Simulation summary

We ran HISS on a substitutional germanium impurity at the nitrogen site in beta-silicon nitride (N site with Si coordination number 3 and average bond distance 1.73 Å, supercell moment 0 μB for charge +1, 1 μB for charge 0) (remark: one charge is never the lowest (negative U); such values missed their lab check) and found that its relaxation energy (charge +1, from the geometry of charge 0) is 1.07 eV, its Huang Rhys factor (charge +1, from the geometry of charge 0) is 28, its effective phonon energy (charge +1, along the +1/0 configuration coordinate) is 33 meV, its relaxation energy (charge 0, from the geometry of charge +1) is 1.55 eV, its Huang Rhys factor (charge 0, from the geometry of charge +1) is 54 and its effective phonon energy (charge 0, along the +1/0 configuration coordinate) is 26 meV.
We ran r2SCAN+rVV10 on rescaled r2SCAN geometries on O trapped at a vacancy in hexagonal Ru (ruthenium metal) (P6_3/mmc, no. 194) (O neighboring 3 Ru, incl. vacancy formation, μ_O from H2O with H2 as product) (remark: not checked against measurements) and found that its solution energy (without zero-point energy) is 3.91 eV and its solution energy (with zero-point energy from r2SCAN) is 3.69 eV.
When a Ga atom (bonded to 4 O at 1.83 to 1.86 Å) in amorphous InGaZnO4 (cooled at 270 K/ps) (defect-free, quenched sample 8) is calculated with LAK on r2SCAN geometries (remark: such values missed their lab check; a learned potential made the glass), the quadrupole coupling C_Q of ⁷¹Ga is -19.1 MHz.
We ran r2SCAN+rVV10 on a Pca2_1 ZrO2 (101) slab in vacuum (8 cation layers) (polar direction c, strained -1.5% along both in-plane directions, compensating ions added per 36 Å² cell: 1 OH⁻ on the positive side, 1 H⁺ on the negative side) (remark: not checked against measurements) and found that its mean bond length in cation layer 1 (counted from the polarization's positive face) is 2.077 Å, its mean bond length in cation layer 2 (counted from the polarization's positive face) is 2.167 Å, its mean bond length in cation layer 3 (counted from the polarization's positive face) is 2.150 Å, its mean bond length in cation layer 4 (counted from the polarization's positive face) is 2.139 Å, its mean bond length in cation layer 5 (counted from the polarization's positive face) is 2.138 Å and its mean bond length in cation layer 6 (counted from the polarization's positive face) is 2.138 Å.
When a neutral V atom interacting with a neutral Tl atom in vacuum (lowest state found, classical two-body scattering using the repulsive portion of V(R), COM collision energy) is calculated with scalar-relativistic MP2 (remark: not checked against measurements), the momentum-transfer cross section (at 100 eV) is 4.79 Å².
When the gas-phase reaction SiH3(OEt) → SiH4 + MeCHO is calculated with ωB97M-V//PBE0-D3(BJ) (remark: not checked against measurements), the reaction enthalpy at 298 K is 145.7 kJ/mol, the Gibbs energy of reaction at 298 K and 1 bar is 103 kJ/mol, the Gibbs energy of reaction at 500 K and 1 bar is 73 kJ/mol and the Gibbs energy of reaction at 700 K and 1 bar is 43 kJ/mol.
When a hydrogen–hafnium defect pair (H(i)–Hf(Si)) in α-quartz silicon dioxide (total magnetic moment 1 μB for q = 0 and 0 μB for q = -1, metastable configuration at q = -1) is calculated with DD-r2SCAN (remark: one charge is never the lowest (negative U); one vibration describes it poorly; such barriers missed their lab check, and real ones can be far lower), the classical capture barrier from the configuration-coordinate curves (electron capture at charge 0) is 1.02 eV, the Marcus capture barrier (electron capture at charge 0) is 0.60 eV and the Marcus capture barrier (hole capture at charge -1) is 1.86 eV.
We ran rev-vdW-DF2 on the reaction C6H6* → CHCHCHCHCHCH* on Cu(111) (remark: not checked against measurements) and found that its reaction energy (each species adsorbed separately) is 1.96 eV.
We ran r2SCAN on heavily tellurium-doped GaAs (F-43m, 1.4×10²¹ dopant atoms/cm³ on 6.25% of the arsenic sites) (periodic dopants in charge state q = 0, undoped lattice parameters from r2SCAN, w/o SOC) (remark: not checked against measurements) and found that its number of free electrons per dopant is 1.
We ran r2SCAN on cubic Cd2AuAg (Fm-3m, no. 225) (at the r2SCAN equilibrium geometry) (remark: the lattice has imaginary phonons at 295 K in one or more functionals) and found that its mean Fermi velocity is 15.2 ×10⁵ m/s.
When the boron interstitial in InP (indium(III) phosphide) is calculated with r2SCAN+rVV10, the distance from the B atom to its nearest neighbour, P (charge +3) is 1.94 Å, the distance from the B atom to its nearest neighbour, P (charge +1) is 1.73 Å and the distance from the B atom to its nearest neighbour, P (charge 0) is 1.78 Å.
We ran r2SCAN with HSE06 band edges on W on C's site in 4H-SiC (P63mc) (on the 2b site with 4 Si neighbours at a mean 1.88 Å) and found that its highest stable charge is 3 e and its lowest stable charge is -1 e.
When the interfacial oxygen interstitial in coincidence-matched tetragonal WSi2(110)/3C-SiC(111) with the SiC slab terminated by Si (areal solute density 1/0.71 nm⁻², commensurate 4:9 surface cells, θ = 0.2°, ε(SiC) = -1.7%, -2.5%) is calculated with RPBE (remark: the same calculation in r2SCAN missed its lab check; an idealized interface, with no sites tried inside the SiC), the Rice-Wang change in the work of separation per solute atom (negative if embrittling) (solute on the WSi2 fracture surface) is -0.59 eV.
We ran optB88-vdW//rev-vdW-DF2 on the reaction Ta(NH3)Cp(CO)* → TaCp(CO)* + NH3* on N-terminated ε-TaN(10-11) (remark: this method puts whole depositions too far uphill) and found that its reaction energy (each species adsorbed separately) is -1.08 eV.
We ran HSE06 on Sb_S in free-standing monolayer 2H-WS2 (remark: such sites, shapes and spins missed their lab check) and found that its net spin moment (charge -1) is 0.0 μB, its distance from the Sb atom to its nearest neighbour, W (charge -1) is 2.74 Å and its Bader charge of the Sb atom (charge -1) is 0.05 e.
We ran r2SCAN+rVV10//rev-vdW-DF2 on atomic O adlayer on Si-terminated C54-TiSi2(111) (lateral cell area: 1.36 nm²) (remark: not checked against measurements; the surface itself rearranges; at best metastable in rev-vdW-DF2; may be far too high, as forms that rebuild the surface were set aside) and found that its mean formation energy per adsorbate (18.4 per nm², against O2(g)) is -3.75 eV.